Simulation summary

* formation of [Ca(C2H4O7P2)(H2O)5]²⁻ from [Ca(C2H5O7P2)(H2O)6]⁻ in water with release of H2O and H⁺, ligand, in any protonation state: 1-hydroxyethane-1,1-diphosphonate: PBE0-D3(BJ)/SMD//B3LYP-D4 with no outer waters and a literature proton hydration energy (remark: the same calculation in ωB97M-V/SMD missed its lab check; the method's mean absolute error on like measurements is 4.1 log units) pKa at 25 °C 11.7
* aqueous-phase deprotonation step [Sn(H2PO4)(OH)3(H2O)2] → [Sn(HPO4)(OH)3(H2O)2]⁻ + H⁺, ligand, in any protonation state: phosphate: r²SCAN-D4/SMD//B3LYP-D4 with 12 explicit outer waters (remark: the same calculation in ωB97M-V/SMD missed its lab check; the method's mean absolute error on like measurements is 2.6 log units) pKa at 25 °C 1.5